{"compound": "Ca3YZr2N6", "space_group": "C2/m", "system": "(010) surface, 10.0 Å film", "method": "DFT-PBEsol", "density of states within about 0.2 eV of the Fermi level [states/eV per atom]": 0.641}
{"compound": "ZrPtGa2", "space_group": "Pnma", "system": "(001) surface, 9.8 Å film", "method": "HSE12", "density of states within about 0.2 eV of the Fermi level [states/eV per atom]": 0.438}
{"compound": "orthorhombic Ca₅Ir₃S₄O₈", "space_group": "Amm2, no. 38", "method": "DFT-r2SCAN", "remark": "doubtful", "volume [Å³ per atom]": 15.1}
{"compound": "orthorhombic Rb₂LiSb", "space_group": "Cmcm, no. 63", "method": "DFT-PBEsol", "calculated band gap [eV]": 0.79}
{"compound": "tetragonal Ba₃GaO₅", "space_group": "I4/mcm, no. 140", "system": "neutral O vacancy (VO) (6-fold site), 36-atom cell, from the pure elements", "method": "MACE-MPA-0 (machine-learned potential)", "formation energy [eV]": 0.11}
{"compound": "SrAu6Ge", "space_group": "R-3m", "method": "PET-OMat-S (machine-learned potential)", "volume [Å³ per atom]": 22.7}
{"compound": "tetragonal Ga₄NbVP₂O₁₆", "space_group": "I4̄, no. 82", "method": "revTPSS", "remark": "doubtful", "hole mass (harmonic mean over directions) [m_e]": 8.735}
{"compound": "(010)-oriented orthorhombic Y₂SSe₂ surface", "space_group": "Immm, no. 71", "system": "8.4 Å film", "method": "WC", "electron affinity [eV]": 4.01}